Calculated properties

According to rSCAN, MgZnSi2O6 (#15) has a calculated smallest valence-to-conduction band gap at the same k-point of 4.897 eV.